Calculated properties

Bi1 In3 Se6 (space group P21/m, #11), (0 1 0) surface plane, 6.2 Å film / r²SCAN+rVV10 / electron affinity: 4.75 eV
Cd1 Pb2 Sn1 Te4 (space group P4mm, #99), (1 1 0) surface plane, 12.6 Å film / r2SCAN / electron affinity: 4.19 eV
Cl5 Cs2 Tl1 (space group I4mm, #107), (1 0 0) surface plane, 15.4 Å film / SOGGA / electron affinity: 4.60 eV
CdZn2Te3 (space group Imm2), (010) surface, 13.2 Å film / PBEsol / electron affinity: 3.76 eV
Ge9C (space group Imm2), (100) surface, 3.8 Å film / vdW-DF2 / electron affinity: 4.48 eV
Cd2 O1 S1 (space group Cmc21, #36), (1 1 0) surface plane, 3.5 Å film / r²SCAN+SOC / electron affinity: 3.84 eV
Na2 P1 S4 Tl1 (space group I-42m, #121), (1 0 0) surface plane, 10.6 Å film / PBEsol / electron affinity: 3.10 eV
Al1 Ga4 P1 Sb4 (space group R3m, #160), (11-20) surface plane, 6.4 Å film / r2SCAN / electron affinity: 4.66 eV
ordered Sn0.4Ge0.6Te (space group Cm, #8), (0 1 0) surface plane, 4.3 Å film / r2SCAN / electron affinity: 3.91 eV
Bi5 S4 Sb1 Te5 (space group Cm, #8), atomically thin sheet, 2 layers / LDA / electron affinity: 4.95 eV
RuAsSe (space group P21/c), (010) surface, 9.1 Å film / HSE06 / electron affinity: 4.48 eV
S2 Se1 Zn3 (space group P31m, #157), (10-10) surface plane, 17.3 Å film / MS-B86bl / electron affinity: 3.43 eV
double perovskite Sc2MnNiO6, (0 1 0) surface plane, 8.0 Å film / PBEsol+U (remark: not the ground state) / electron affinity: 4.87 eV
Cr1 La2 O6 (space group C2/c, #15), (0 0 1) surface plane, 4.0 Å film / HSE06 / electron affinity: 2.26 eV
La1 Se1 Te1 Tl1 (space group R3m, #160), (11-20) surface plane, 11.2 Å film / MVS / electron affinity: 2.91 eV
Bi1 P1 Sr2 Zn1 (space group Cmc21, #36), (1 1 0) surface plane, 8.5 Å film / r²SCAN+rVV10 / electron affinity: 2.02 eV